First-principles data

Pt3VS2Se6, Bi substituting for S (next to 3 Pt) in a sheet, 1 in 6 | PBEsol | ΔE_sub 0.89 eV
Ti4AgIn3 (Fmmm), Cd substituting for In (next to 4 Ag and 8 Ti), 1 in 12 | TM (remark: doubtful: it includes the strain energy of another functional's geometry) | ΔE_sub 0.65 eV
Mo3TaS6Se2 (#187), P substituting for S (site 3 of 3), 1 in 18 | LDA (remark: doubtful: it includes the strain energy of another functional's geometry) | ΔE_sub 1.72 eV
AlNi8Zr3 (#8), Nb substituting for Zr (next to 1 Al, 12 Ni and 3 Zr), 1 in 9 | r2SCAN | ΔE_sub 0.97 eV
ordered Ge0.8125Si0.1875 (#160), Bi substituting for Ge (site 9 of 13), 1 in 39 | PBEsol (remark: doubtful: it relaxed to a cell whose proportions differ from the given one's by over 8%) | ΔE_sub 1.35 eV
GaMo2C MAX phase, Sn substituting for Mo, 1 in 16 | HSE06 | ΔE_sub 3.61 eV
Al2CoIr2VTi2 (#115), Ge substituting for Al, 1 in 8 | r2SCAN | ΔE_sub 0.94 eV
silica (SiO2) (#12), Ge substituting for O (site 8 of 8), 1 in 24 | SCAN+rVV10 (remark: doubtful: it includes the strain energy of another functional's geometry) | ΔE_sub 7.71 eV
Ga5As3Te3 (Pmm2), Cd substituting for Ga (next to 3 As and 1 Te), 1 in 15 | PET-OMAD-S (machine-learned potential) | ΔE_sub 0.45 eV
Zr3N2 (#12), Hf substituting for Zr (site 1 of 2), 1 in 21 | MACE-MPA-0 (machine-learned potential) | ΔE_sub -0.07 eV
stibnite antimony trisulfide (#62), C substituting for S (2-fold site), 1 in 24 | rVV10 (remark: doubtful) | ΔE_sub 4.97 eV
MoWGe2Si2 (#38), Zr substituting for W, 1 in 6 | MS2 (remark: doubtful: it includes the strain energy of another functional's geometry) | ΔE_sub -0.25 eV
RhCo3Sb12 (R-3), As substituting for Sb (next to 1 Co, 1 Rh and 2 Sb), 1 in 24 | MACE-MPA-0 (machine-learned potential) | ΔE_sub 0.15 eV
Hf3C2Si (#194), Nb substituting for Hf (3-fold site), 1 in 18 | HSE06 (remark: doubtful: it includes the strain energy of another functional's geometry) | ΔE_sub 0.55 eV
ordered Sn0.3Ge0.1Si0.6 (#8), Pb substituting for Sn (site 1 of 3), 1 in 9 | PBEsol | ΔE_sub 0.61 eV
CrUC2 (#62), B substituting for C (6-fold site), 1 in 16 | PBEsol | ΔE_sub 0.79 eV
Pt8Y3Ca (#156), Cu substituting for Pt (site 2 of 4), 1 in 24 | r2SCAN | ΔE_sub 0.71 eV
Ga2Au2Y (#67), Cd substituting for Ga (4-fold site), 1 in 12 | r2SCAN | ΔE_sub 0.50 eV
ordered PdGe0.5Si0.5 (#99), Pt substituting for Pd (10-fold site), 1 in 16 | MACE-MPA-0 (machine-learned potential) | ΔE_sub -0.06 eV
wurtzstannite HgCu2GeS4, Ga substituting for Ge, 1 in 4 | LDA (remark: doubtful: it includes the strain energy of another functional's geometry) | ΔE_sub -0.66 eV
B11 AuTi, Pd substituting for Au, 1 in 16 | r²SCAN+SOC (remark: doubtful: it includes the strain energy of another functional's geometry) | ΔE_sub -0.17 eV
Zr3MgN4 (#139), As substituting for N (next to 2 Mg and 4 Zr), 1 in 20 | PET-OMAD-S (machine-learned potential) | ΔE_sub 4.46 eV
calcium fluoride (CaF2) (#225), Cr substituting for Ca, 1 in 8 | r2SCAN | ΔE_sub 5.29 eV
Sc4RhPt2Pd (R-3m), Ni substituting for Pt, 1 in 8 | HSE06 | ΔE_sub 1.88 eV
gallium phosphide (GaP), Br substituting for P, 1 in 16 | r2SCAN | ΔE_sub 2.78 eV
Ta2CrC3 (P-3m1), Hf substituting for Cr, 1 in 8 | HSE06 | ΔE_sub -2.30 eV
FeZr3Si3 (#12), Co substituting for Fe, 1 in 6 | HSE06 | ΔE_sub -0.92 eV
MoV2HfO10 (#31), Sn substituting for vanadium (site 2 of 2), 1 in 4 | r2SCAN | ΔE_sub 6.38 eV
Sb6Se4Te5 (C2/m), Cl substituting for Se (3-fold site), 1 in 12 | LDA (remark: doubtful: it includes the strain energy of another functional's geometry) | ΔE_sub -0.43 eV
VCr4Te8 (#164), Br substituting for Te (4-fold site), 1 in 16 | r2SCAN (remark: doubtful: it includes the strain energy of another functional's geometry) | ΔE_sub -0.74 eV
Ti3Al7 (P-1), Ga substituting for Al (site 3 of 4), 1 in 21 | OFR2 (remark: doubtful: it includes the strain energy of another functional's geometry) | ΔE_sub -0.01 eV
Hf3Zr5N8 (R-3m), Cl substituting for N (next to 3 Hf and 3 Zr), 1 in 16 | PET-MAD-S 1.6 (machine-learned potential) | ΔE_sub 4.04 eV